First-principles data

r²SCAN gives a Eu_Ca center in triclinic CaCuF5 [P-1] (1 in 4) (remark: not the ground state) a density of electronic states g(E) within roughly 0.4 eV on either side of the Fermi level of 0.111 states/eV per atom, an electron spin polarization in an energy window around EF of -29.95 %, a total spin magnetic moment of the cell of 13 Bohr magnetons and a highest spin moment of any atom of 5.977 Bohr magnetons.

PBEsol+DMFT predicts that HfFeNiSi2 [I-4m2] has a long-time d-shell moment in the paramagnet (maximum over sites) of 0.379 Bohr magnetons, a max. d-shell μ_inst of 1.668 Bohr magnetons and a quasiparticle mass enhancement of 1.367.

PBEsol+DMFT predicts that trigonal MnTa2S4Se2 [P3m1] (remark: not the ground state) has a long-time d-shell moment in the paramagnet (maximum over sites) of 2.700 Bohr magnetons and a max. d-shell μ_inst of 3.061 Bohr magnetons.

HSE gives the (311) surface of L12 NbRu3 [Pm-3m] (3.5 Å film) a calculated band-gap energy of 0.00 eV. When bulk NbRu3 (phase not stated) is measured, the band gap is 0 eV (a metal, no gap).

HSEsol predicts that a free-standing 2D crystal of trigonal MgMn2O8 [P-3m1] (3 layers) has a calculated minimum direct band gap of 2.874 eV and a direction-averaged hole mass mh (harmonic mean) of 1.919 m₀.

HSE gives a (010) film of ScTiGe4 (about 9 Å thick (on the ordered crystal's own axes), with Y for the outermost Sc) a magnetization M of 0.07 μB per atom.

rVV10 predicts that Li4MgZnCd2As4 [I-42m] has an effective mass of electrons of 0.05 m₀.

r²SCAN+SOC gives a Te_As center (site 2 of 3) in orthorhombic Ga4AlP2As3 [Imm2] (1 in 15) (remark: doubtful: it includes the strain energy of another functional's geometry) a substitution energy of 1.41 eV.

GGA-PBEsol predicts that the (001) surface of BaSO4 [Pnma] (7.1 Å film) has a surface energy γ of 0.34 J m-2.

optPBE-vdW gives the (001) surface of Hf2ZrCN2 [Immm] (9.7 Å film) a workfunction of 3.33 eV.

GGA-PBEsol gives a Lu_Nb center (7-fold site) in tetragonal Nb5Te4 [I4/m] (1 in 15) a density of electronic states g(E) within roughly 0.4 eV on either side of the Fermi level of 0.594 states/eV per atom.

GFN1-xTB (tight binding) gives monoclinic Sn7GeSi6C2 [Pm] (remark: doubtful: it includes the strain energy of another functional's geometry) an alloy formation enthalpy from the R3m parent compounds Ge4Si3C and Sn4Si3C of -73.88 meV/atom.